Simulation summary

compound & system & functional & remark & result \\
\hline
α-cristobalite SiO2(101) with 4.9 single silanols per nm² & reaction O-H* + SiMe3(OMe) + H2O → O-SiMe3* + MeOH + H2O (first ligand exchange), 1.63 nm² cell & HSE06-D3(BJ)//r2SCAN+rVV10 & r2SCAN+rVV10 missed its lab check on barriers & ΔE‡ (from the adsorbed state) 1.54 eV; saddle-point energy relative to the separated reactants -0.07 eV; reverse barrier from the adsorbed products 1.52 eV \\
bare a-InGaZnO$_{4}$ & etch step (*F)2(*O)2(*OH)GaF → the surface without it + GaF3(g) (GaF3 leaving; once the site has reacted with 3 HF), surface area of 1.16 nm² per cell & ωB97M-V//r2SCAN+rVV10 & not checked against measurements; one patch of a glass that a learned potential made; other bonds change too & reaction energy to the separated products 3.46 eV \\